Computed values

crystal  symmetry  system  method  remark  result
ordered AgCoAl0.5Ga0.5O3  Pmm2  -1.2% equibiaxial strain in (001)  PBE  not the ground state  longest center-to-vertex distance in the Ga coordination polyhedron 1.945 Å; perpendicular strain ε⊥ along the (001) normal 0.928 %
TlGaPAs  Pmm2  -  PBEsol  -  longest center-to-vertex distance in the Ga coordination polyhedron 2.467 Å
ordered Ga0.5Al0.5Sb  Cm  +2.4% [100] uniaxial strain  PBEsol  -  longest center-to-vertex distance in the Ga coordination polyhedron 2.689 Å; ⟨ε⊥⟩ -0.503 %
GaAl2B3N6  Cm  -3% [100] uniaxial strain  PBEsol  -  longest center-to-vertex distance in the Ga coordination polyhedron 1.877 Å; ⟨ε⊥⟩ 0.654 %
ordered In0.5Ga0.5Se0.5Te0.5  Cm  -1.5% equibiaxial strain in (100)  PBEsol  -  longest center-to-vertex distance in the Ga coordination polyhedron 3.003 Å; perpendicular strain ε⊥ along the (100) normal 1.249 %
ordered In0.8Ga0.2Sb  Imm2  -  r²SCAN  -  longest center-to-vertex distance in the Ga coordination polyhedron 2.718 Å
ordered Ga0.75Al0.25N  Pm  -2.25% equibiaxial strain in (001)  PBEsol  -  longest center-to-vertex distance in the Ga coordination polyhedron 1.949 Å; perpendicular strain ε⊥ along the (001) normal 1.526 %
Sc3AlGaN5  Imm2  +2.25% biaxial strain in the (010) plane  PBE  -  longest center-to-vertex distance in the Ga coordination polyhedron 2.236 Å; perpendicular strain ε⊥ along the (010) normal -1.599 %